Calculated properties

## an intermediate of the gas-phase ligand exchange RhF6 + Al(C2H5)3 → Rh(C2H5)F5 + Al(C2H5)2F, quartet, whose only reacting bonds are the old Rh-F and the new Al-F, off the path
ωB97X-D3(BJ) results
Al–F distance (bond formed in the reaction): 1.81 Å
Al-F Mayer bond order (bond formed by the reaction): 0.62

## AlF3···SiHCl reactant complex on the gas-phase insertion pathway to Al(SiHClF)F2, in the singlet electronic state
ωB97X-D3(BJ) results
scissile Al–F bond distance: 1.79 Å
Mayer bond order (MBO) of the Al–F bond cleaved during the reaction: 0.63
Al–Si distance (bond formed in the reaction): 2.98 Å
Al-Si Mayer bond order (bond formed by the reaction): 0.04
Si–F distance (bond formed in the reaction): 1.87 Å
Si-F Mayer bond order (bond formed by the reaction): 0.53